Computed values

Q: What does PBEsol give for randomly placed F atoms on C sites in WC (#187) (c = 2.9/100 per lattice site, or 6% relative to C sites only)?
A: The closest F···F contact is 4.21 angstrom, the minimum interatomic distance r_min for F-C pairs is 2.63 angstrom, the minimum interatomic distance r_min for F-W pairs is 2.12 angstrom, the closest C···C contact is 2.82 angstrom, the minimum interatomic distance r_min for C-W pairs is 2.13 angstrom and the closest W···W contact is 2.74 angstrom.